Calculated properties

V_O near the orthorhombic Hf0.5Zr0.5O2(100)/amorphous Al2O3 interface, d = 0.7 Å from interface 1 into a-Al2O3, first shell 2 Al / 1 Hf by DFT-r2SCAN (remark: one site in one model; shallow levels aren't counted; a lower structure may be missing) => stable charge state (EF at VBM of orthorhombic Hf0.5Zr0.5O2) 2 e, most stable charge state for EF at the conduction band minimum of orthorhombic Hf0.5Zr0.5O2 0.00 e